DFT results

When UPa$_2$Cs$_3$As$_6$ in C2/m is calculated with r2SCAN+rVV10, the Bader partial charge averaged over Cs sites is 0.73 e, the Bader partial charge averaged over Pa sites is 1.91 e, the Bader partial charge averaged over U sites is 1.75 e and the Bader partial charge averaged over As sites is -1.29 e.
We ran r2SCAN meta-GGA on Mg8PdCu2 in C2/m and found that its Bader partial charge averaged over Mg sites is 1.39 e, its Bader partial charge averaged over Pd sites is -4.11 e and its Bader partial charge averaged over Cu sites is -3.51 e.
We ran r2SCAN meta-GGA on Sr2NBr in R-3m and found that its Bader partial charge averaged over Sr sites is 1.43 e, its Bader partial charge averaged over N sites is -2.02 e and its Bader partial charge averaged over Br sites is -0.85 e.
When Ce2NCl3 in Ibam is calculated with r2SCAN+U, the Bader partial charge averaged over Ce sites is 1.99 e, the Bader partial charge averaged over N sites is -1.64 e and the Bader partial charge averaged over Cl sites is -0.78 e.
We ran r2SCAN meta-GGA on Mg$_{12}$Y in I4/mmm and found that its Bader partial charge averaged over Y sites is 1.35 e and its Bader partial charge averaged over Mg sites is 0.65 e.
We ran r2SCAN meta-GGA on Nd$_3$Si$_2$O$_8$Cl in Pnma and found that its Bader partial charge averaged over Nd sites is 2.27 e, its Bader partial charge averaged over Si sites is 3.30 e, its Bader partial charge averaged over O sites is -1.58 e and its Bader partial charge averaged over Cl sites is -0.78 e.
We ran r2SCAN+rVV10 on Bi$_2$GaRb$_3$ in Ibam and found that its Bader partial charge averaged over Rb sites is 0.71 e, its Bader partial charge averaged over Ga sites is 0.17 e and its Bader partial charge averaged over Bi sites is -1.15 e.
When Ag$_2$Zr in P6/mmm is calculated with r2SCAN meta-GGA, the Bader partial charge averaged over Zr sites is 1.22 e and the Bader partial charge averaged over Ag sites is -0.61 e.
When Ga$_2$ScSi in P4/mmm is calculated with r2SCAN meta-GGA, the Bader partial charge averaged over Sc sites is 1.44 e, the Bader partial charge averaged over Ga sites is -0.30 e and the Bader partial charge averaged over Si sites is -0.83 e.
We ran r2SCAN meta-GGA on SrCuAgSn2 in I-4m2 and found that its Bader partial charge averaged over Sr sites is 1.41 e, its Bader partial charge averaged over Cu sites is -0.24 e, its Bader partial charge averaged over Ag sites is -0.47 e and its Bader partial charge averaged over Sn sites is -0.35 e.
When AgCo5S8 in F-43m is calculated with r2SCAN meta-GGA, the Bader partial charge averaged over Ag sites is 0.45 e, the Bader partial charge averaged over Co sites is 0.81 e and the Bader partial charge averaged over S sites is -0.56 e.
When CoAgPO$_4$ in I$\bar{4}$ is calculated with r2SCAN+U, the Bader partial charge averaged over Ag sites is 0.71 e, the Bader partial charge averaged over Co sites is 1.44 e, the Bader partial charge averaged over P sites is 3.87 e and the Bader partial charge averaged over O sites is -1.50 e.